First-principles data

Compound	Case	Method	Calculated bandgap energy [eV]
La2AsSb	(110) film, about 9 Å thick ({100} on the underlying cubic axes), with Y for the outermost La	TM	0.00